DFT results

compound; system; theory; remark; E(Ga at site) − E(Ga at mid-film), negative if favorable [eV per Ga]
a free-standing (001) film of 6 cation layers cut from polar orthorhombic (Pca21) Hf0.5Zr0.5O2; polar axis c, Hf and Zr in alternate planes, 1×2 cell, with 2 × (OH⁻ added on the positive face and H⁺ added on the negative face), doped with 2 Ga for Hf and 1 O vacancy per 53 Å² cell, dopants in the outermost cation layer at the polarization's positive face; LDA on r2SCAN+rVV10 geometries; "the same calculation in r2SCAN+rVV10 missed its lab check; the doped film is only metastable with the dopants in the middle; includes a lasting rearrangement of the host with the dopants in the middle; includes a rearrangement of a face with the dopants in the middle"; -0.565
isolated slab with 6 metal-atom layers built from bulk ferroelectric Pca21 ZrO2 in the (001) orientation; P ∥ c, 1×2 supercell of area 53 Å², 2 OH⁻/H⁺ adsorbate pairs on the +/− polar faces, 2 Ga on Zr sites plus 1 V_O, dopants in the first cation layer at the − face; r2SCAN on r2SCAN+rVV10 geometries; "the same calculation in r2SCAN+rVV10 missed its lab check; the doped film is only metastable with the dopants in the middle; includes a rearrangement of a face with the dopants in the middle"; -0.691